Formula; Space group; Case; Theory; Remark; Result
α-aluminum oxide; -; oxygen–yttrium defect pair (O_{i}–Y_{Al}), charge -1, spin 1/2, about C1 symmetry, nucleus: O with 3 Al at 1.79 to 1.90 Å and 1 Y at 2.11 Å, 3.86 Å from the atom with the most spin; DD-PBE0 on HSE06 geometries; this charge is never the stable one; "Fermi contact hyperfine coupling a_iso of ¹⁷O -11.5 MHz; anisotropic ¹⁷O hyperfine coupling constant b (A∥ = a + 2b) -5.26 MHz; oxygen-17 quadrupole coupling constant (QCC) 3.39 MHz; spin density integrated over the atom's Voronoi cell 0.026 electrons"
HfO2 (hafnia); Pca21; magnesium–fluorine defect pair (Mg_{Hf}–F_{O}), charge 0, spin 1/2, on the O site with 3 Hf at a mean 2.10 Å, about C1 symmetry, nucleus: O with 2 Hf at 2.00 to 2.09 Å and 1 Mg at 2.16 Å, 2.62 Å from the atom with the most spin; DFT-HSE06; "this charge is never the stable one; the electron may be partly the host's own"; "Fermi contact hyperfine coupling a_iso of ¹⁷O -9.51 MHz; anisotropic ¹⁷O hyperfine coupling constant b (A∥ = a + 2b) -8.42 MHz; oxygen-17 quadrupole coupling constant (QCC) -1.24 MHz; η 0.66; spin density integrated over the atom's Voronoi cell 0.047 electrons; site-projected net spin of s character (PAW sphere) 0.002 electrons"
m-zirconium dioxide; -; yttrium–hafnium defect pair (Y_{Zr}–Hf_{Zr}), charge +1, spin 1, about C1 symmetry, nucleus: O with 2 Zr at 2.18 to 2.20 Å and 1 Y at 2.37 Å, with the most spin; DFT-HSE06; -; "Fermi contact hyperfine coupling a_iso of ¹⁷O -21.7 MHz; anisotropic ¹⁷O hyperfine coupling constant b (A∥ = a + 2b) -61.2 MHz; oxygen-17 quadrupole coupling constant (QCC) -14.7 MHz; η 0.27; spin density integrated over the atom's Voronoi cell 0.828 electrons; site-projected net spin of s character (PAW sphere) 0.011 electrons"